crystal, system, method, remark, result
carbon-doped oxide (SiCOH) with two CH3 for every three Si (amorphous Si27C18O45H54 model), "reaction Si-O + HCl → Si-Cl + H-O of one molecule with one Si-O bond, at one 1.62 Å bond picked as typical, with the attacked Si bonded to 4 O, and the leaving O to 2 Si at an angle of 145° to the bond", r2SCAN+rVV10, "the glass is a bond-switching model; rough, as the saddle's unstable mode wasn't resolved", zero-point correction to the transition-state energy (relative to the free gas and the empty glass) 0.12 eV
amorphous sp²-bonded BN, "reaction B-N + H2 → B-H + H-N of one molecule with one B-N bond, at one 1.51 Å bond picked for a low transition state and for a low product, with the attacked B bonded to 3 N, and the leaving N to 3 B at angles of 105° and 135° to the bond", r2SCAN+rVV10, the glass is a bond-switching model; the highest of 3 saddles, zero-point correction to the transition-state energy (relative to the free gas and the empty glass) 0.12 eV
β-Si3N4(0001) with 6.0 NH2 and 6.0 NH per nm², "reaction N-H* + Si2Cl6 → N-SiCl3* + SiHCl3 (first ligand exchange; SiCl3 = trichlorosilyl), 1.50 nm² cell", r2SCAN+rVV10, -, zero-point correction to the transition-state energy (relative to the separated reactants) -0.11 eV; zero-point correction to the reaction energy (from the separated reactants to the separated products) -0.07 eV
native copper oxide modeled as Cu2O(100) with 5.6 bridging OH nm⁻², "reaction OH* + BuPO3H2 → O2P(OH)Bu* + H2O (BuPO3H2 = butylphosphonic acid), 1.43 nm² cell", r2SCAN+rVV10, -, zero-point correction to the transition-state energy (relative to the separated reactants) -0.04 eV
adsorbate-free amorphous InGaZnO4, "etch step COF2(g) → COF (on 1 Ga and 1 O) + F (on 2 Zn) (COF2 breaking its C-F bond), 1.16 nm² cell", r2SCAN+rVV10, one patch of a glass that a learned potential made; the saddle covers only a later part of the step, zero-point correction to the transition-state energy (relative to the separated reactants) 0.06 eV
amorphous SiO2 network averaging 1/6 OH group per Si atom (model stoichiometry Si36O75H6), "reaction Si-OH + H2 → Si-H + H2O of one molecule with one Si-OH bond, at one 1.6 Å bond picked for a low product, with the attacked Si bonded to 4 O, and the leaving O to 1 H and 1 Si at an angle of 118° to the bond", r2SCAN+rVV10, the glass is a bond-switching model; the highest of 2 saddles, zero-point correction to the transition-state energy (relative to the free gas and the empty glass) 0.14 eV
organosilicate glass (SiCOH) with 25% of the bridging O atoms replaced by CH2 (Si32C16O48H32 supercell), "reaction Si-O + HCl → Si-Cl + H-O of one molecule with one Si-O bond, at one 1.63 Å bond picked for a low product, with the attacked Si bonded to 3 O and 1 C, and the leaving O to 2 Si at an angle of 148° to the bond", r2SCAN+rVV10, "the glass is a bond-switching model; rough, as the saddle's unstable mode wasn't resolved", zero-point correction to the transition-state energy (relative to the free gas and the empty glass) 0.12 eV
amorphous SiO2 with a free OH density of 1.4 nm⁻², "etch step (*O)2SiF2 + HF(g) + HF(g) → (*O)SiF3 + *OH + HF(g) (HF breaking the Si-O back bond, with a second HF as the proton's relay; once the site has reacted with 1 HF), at the Si that starts bonded to F at 1.58, F at 1.58, O at 1.59 and O at 1.60 Å, whose 1.60 Å bond breaks, 1.45 nm² cell", r2SCAN+rVV10, "one patch of a glass that a learned potential made; one site of one small amorphous model; the surface is metastable, as it has a lower form", zero-point correction to the transition-state energy (relative to the separated reactants) 0.07 eV; zero-point correction to the reaction energy (from the separated reactants to the separated products) 0.08 eV
hydroxylated wz-ZnO(0001) with 5.6 bridging OH per nm², "reaction O-H* + MoO2Cl2 → O-MoO2Cl* + HCl (first ligand exchange), 1.08 nm² cell", r2SCAN+rVV10, the polar slab has an unscreened field, zero-point correction to the transition-state energy (relative to the separated reactants) -0.05 eV; zero-point correction to the reaction energy (from the separated reactants to the separated products) -0.08 eV
a-Si2N2O, "reaction Si-N + HF → Si-F + H-N of one molecule with one Si-N bond, at one 1.75 Å bond picked as typical, with the attacked Si bonded to 4 N, and the leaving N to 3 Si at angles of 109° and 121° to the bond", r2SCAN+rVV10, a learned potential made the glass; the attacked bond doesn't fully break, zero-point correction to the transition-state energy (relative to the free gas and the empty glass) -0.02 eV; zero-point correction to the reaction energy (from the free gas and the empty glass) 0.15 eV
Si(111) covered by 1 ML Br (one per top Si atom), "etch step (*Si)3SiBr + Br(g) → (*Si)2SiBr2 + *Si• (Br• breaking the Si-Si back bond), 1.15 nm² cell", r2SCAN+rVV10, its electronic state is in doubt; the saddle covers only part of the step; without the halogen atom's spin-orbit coupling, zero-point correction to the transition-state energy (relative to the separated reactants) -0.05 eV
AlN(0001) with 3/4 ML NH2 and 1/4 ML NH3 on the top-layer Al atoms, "reaction N-H* + MoCp2H2 → N-MoH2(C5H5)* + CpH (MoCp2H2 = bis(cyclopentadienyl)dihydridomolybdenum), 1.00 nm² cell", r2SCAN+rVV10, the polar slab has an unscreened field, zero-point correction to the transition-state energy (relative to the separated reactants) -0.05 eV
a-Ta2O5, "reaction Ta-O + H2 → Ta-H + H-O of one molecule with one Ta-O bond, at one 1.92 Å bond picked for a low transition state, with the attacked Ta bonded to 5 O, and the leaving O to 2 Ta at an angle of 132° to the bond", r2SCAN+rVV10, a learned potential made the glass; reducing the cations instead may be far more favourable; the attacked bond doesn't fully break, zero-point correction to the transition-state energy (relative to the free gas and the empty glass) 0.14 eV; zero-point correction to the reaction energy (from the free gas and the empty glass) 0.23 eV
a-ZrO2, "reaction Zr-O + H2 → Zr-H + H-O of one molecule with one Zr-O bond, at one 2.01 Å bond picked for a low transition state, with the attacked Zr bonded to 7 O, and the leaving O to 2 Zr at an angle of 150° to the bond", r2SCAN+rVV10, a learned potential made the glass; other bonds change too; the attacked bond doesn't fully break, zero-point correction to the transition-state energy (relative to the free gas and the empty glass) 0.11 eV; zero-point correction to the reaction energy (from the free gas and the empty glass) 0.25 eV
otherwise hydrogen-terminated diamond(111), "reaction C2H2(g) → C2H2* (addition to dangling bonds; one C atom bonds to each site) at two neighbouring top atoms (bare C and bare C), 0.88 nm² cell", r2SCAN+rVV10, a structure isn't fully relaxed; its electronic state is in doubt, zero-point correction to the transition-state energy (relative to the separated reactants) 0.00 eV; zero-point correction to the adsorption energy before reaction 0.02 eV; zero-point correction to the reaction energy (from the separated reactants to the product) 0.22 eV
amorphous TiO2, "reaction Ti-O + H2O → Ti-OH + H-O of one molecule with one Ti-O bond, at one 1.88 Å bond picked for a low transition state, with the attacked Ti bonded to 5 O, and the leaving O to 3 Ti at angles of 101° and 127° to the bond", r2SCAN+rVV10, a learned potential made the glass; other bonds change too; the attacked bond doesn't fully break, zero-point correction to the transition-state energy (relative to the free gas and the empty glass) 0.01 eV; zero-point correction to the reaction energy (from the free gas and the empty glass) 0.11 eV
"Si0.5Ge0.5(100)-(2×1), with one Cl on each dimer atom", "etch step (*Si)2GeCl2 + Cl(g) → (*Si)GeCl3 + *Si• (Cl• breaking the Ge-Si back bond, from the Ge side; once the site has reacted with 1 Cl2), at a site where one Ge atom starts bonded to Cl at 2.14, Cl at 2.24, Si at 2.37, Si at 2.46 Å, 1.22 nm² cell", r2SCAN+rVV10, includes the strain of a crowded layer; its electronic state is in doubt; one random arrangement of the alloy; the etchant has already bound at the start; the saddle may be that of another motion; without the halogen atom's spin-orbit coupling, zero-point correction to the transition-state energy (relative to the separated reactants) 0.00 eV
amorphous hydrogenated silicon carbonitride (a-SiCN:H) containing 21 at.% hydrogen (Si46N32C26H28 model), "reaction Si-H + NH3 → Si-NH2 + H2 of one molecule with one Si-H bond, at one 1.47 Å bond picked as typical, with the attacked Si bonded to 1 H, 2 N and 1 C, and the leaving H to 1 Si", r2SCAN+rVV10, the glass is a bond-switching model; other bonds change too; this glass's gap and easiest reactions may be those of defects; the highest of 2 saddles, zero-point correction to the transition-state energy (relative to the free gas and the empty glass) 0.11 eV
"TiN(111) surface with a full O monolayer at bulk-continuation N sites, one in three O present as O-H", "reaction O-H* + Ru(EtCp)2 → O-Ru(EtCp)* + EtCpH (Ru(EtCp)2 = bis(ethylcyclopentadienyl)ruthenium), 0.93 nm² cell", r2SCAN+rVV10, crowded by its periodic images; the saddle covers only part of the step, zero-point correction to the transition-state energy (relative to the separated reactants) -0.03 eV
"borophosphosilicate glass (Si28B6P4O75, B:P:Si = 3:2:14)", "reaction Si-O + NH3 → Si-NH2 + H-O of one molecule with one Si-O bond, at one 1.65 Å bond picked for a low product, with the attacked Si bonded to 4 O, and the leaving O to 1 P and 1 Si at an angle of 137° to the bond", r2SCAN+rVV10, "the glass is a bond-switching model; rough, as the saddle's unstable mode wasn't resolved", zero-point correction to the transition-state energy (relative to the free gas and the empty glass) 0.12 eV
"a-SiBCN (8 at.% H, Si28B24N54C8H10 supercell)", "reaction Si-C + H2 → Si-H + H-C of one molecule with one Si-C bond, at one 1.9 Å bond picked as typical, with the attacked Si bonded to 3 N and 1 C, and the leaving C to 2 B and 2 Si at angles of 99°, 107° and 119° to the bond", r2SCAN+rVV10, the glass is a bond-switching model; other bonds change too; this glass's gap and easiest reactions may be those of defects, zero-point correction to the transition-state energy (relative to the free gas and the empty glass) 0.17 eV
amorphous HfF4, "ligand transfer F* + AlCl(CH3)2 → Cl* + AlF(CH3)2, which hands Cl to a top Hf atom (originally bonded to 6 F), 1.39 nm² cell", r2SCAN+rVV10, one site of one small amorphous model, zero-point correction to the transition-state energy (relative to the separated reactants) 0.04 eV; zero-point correction to the reaction energy (from the separated reactants to the separated products) 0.00 eV
a-GeS2, "reaction S-S + HF → S-F + H-S of one molecule with one S-S bond, at one 2.06 Å bond picked for a low transition state, with the attacked S bonded to 2 S, and the leaving S to 1 S and 1 Ge at an angle of 96° to the bond", r2SCAN+rVV10, a learned potential made the glass; other bonds change too, zero-point correction to the transition-state energy (relative to the free gas and the empty glass) 0.00 eV
amorphous Al2SiO5, "reaction Al-O + H2O → Al-OH + H-O of one molecule with one Al-O bond, at one 1.7 Å bond picked for a low transition state and for a low product, with the attacked Al bonded to 4 O, and the leaving O to 2 Al at an angle of 126° to the bond", r2SCAN+rVV10, a learned potential made the glass; other bonds change too; the attacked bond doesn't fully break, zero-point correction to the transition-state energy (relative to the free gas and the empty glass) 0.01 eV; zero-point correction to the reaction energy (from the free gas and the empty glass) 0.14 eV